{"compound": "NiSc2O5", "space_group": "C2/c", "method": "r2SCAN+U", "volume [Å³ per atom]": 10.7}
{"compound": "Y2PtAs2", "space_group": "#194", "method": "r2SCAN", "volume [Å³ per atom]": 22.3}
{"compound": "Ru2O3", "space_group": "#60", "method": "r2SCAN", "volume [Å³ per atom]": 10.1}
{"compound": "VMnC", "space_group": "#123", "method": "r2SCAN", "volume [Å³ per atom]": 11.1}
{"compound": "Li2Zr2TaN5", "space_group": "#5", "method": "r2SCAN", "volume [Å³ per atom]": 11.1}
{"compound": "Lu2MnFeO6", "space_group": "#14", "method": "r2SCAN", "volume [Å³ per atom]": 10.9}
{"compound": "MnHf2TaN5", "space_group": "#2", "method": "r2SCAN", "volume [Å³ per atom]": 12.6}
{"compound": "CuIn2WO4", "space_group": "#14", "method": "r2SCAN", "volume [Å³ per atom]": 14.3}
{"compound": "FeNb3Se8", "space_group": "#164", "method": "r2SCAN+rVV10", "volume [Å³ per atom]": 22.1}
{"compound": "NiFe2O4", "space_group": "#74", "method": "r2SCAN+U", "volume [Å³ per atom]": 10.5}
{"compound": "MgTaO", "space_group": "#11", "method": "r2SCAN", "volume [Å³ per atom]": 12.4}
{"compound": "Sr6BiFe(BO3)6", "space_group": "#148", "method": "r2SCAN+U", "volume [Å³ per atom]": 12.6}
{"compound": "Ca4SiO2", "space_group": "#139", "method": "r2SCAN", "volume [Å³ per atom]": 19.1}
{"compound": "ScOsO4", "space_group": "#113", "method": "r2SCAN", "volume [Å³ per atom]": 11.4}
{"compound": "PbSn2", "space_group": "#12", "method": "r2SCAN", "volume [Å³ per atom]": 37.5}
{"compound": "Tl2Ba2GeSe5", "space_group": "P21", "method": "r2SCAN", "volume [Å³ per atom]": 35.0}
{"compound": "quaternary Heusler VCoRuSi", "method": "r2SCAN", "volume [Å³ per atom]": 12.2}
{"compound": "Pt4Ge5", "space_group": "Pmn21", "method": "r2SCAN", "volume [Å³ per atom]": 17.1}
{"compound": "FePtGe2", "space_group": "#26", "method": "r2SCAN", "volume [Å³ per atom]": 15.1}
{"compound": "Rh2WO6", "space_group": "#150", "method": "r2SCANh", "volume [Å³ per atom]": 10.6}
{"compound": "ZrNb3Fe4Sb4", "space_group": "#215", "method": "r2SCAN", "volume [Å³ per atom]": 17.8}
{"compound": "TiCo7", "space_group": "Fm-3m", "method": "r2SCAN", "volume [Å³ per atom]": 11.3}
{"compound": "AlTaWO7", "space_group": "#14", "method": "r2SCAN+rVV10", "volume [Å³ per atom]": 10.7}
{"compound": "TiCoB", "space_group": "#62", "method": "r2SCAN", "volume [Å³ per atom]": 10.2}
{"compound": "K2NaMg4Ga4NH2O2F24", "space_group": "P1", "method": "r2SCAN", "volume [Å³ per atom]": 13.6}
{"compound": "ZrNb2O5", "space_group": "#2", "method": "r2SCAN", "volume [Å³ per atom]": 12.6}
{"compound": "La3Th4Ga3", "space_group": "#127", "method": "r2SCAN", "volume [Å³ per atom]": 30.0}
{"compound": "Ti3Ta3Mn6Ge5Si", "space_group": "#6", "method": "r2SCAN", "volume [Å³ per atom]": 15.0}
{"compound": "Y2NiSnSe6", "space_group": "#62", "method": "r2SCAN+rVV10", "volume [Å³ per atom]": 23.2}
{"compound": "BaIn2BiSb", "space_group": "#10", "method": "r2SCAN+rVV10", "volume [Å³ per atom]": 36.0}
{"compound": "Lu2RuO6", "space_group": "#2", "method": "HSE06", "volume [Å³ per atom]": 12.3}
{"compound": "NbNi3Se5", "space_group": "C2/m", "method": "r2SCAN+rVV10", "volume [Å³ per atom]": 18.0}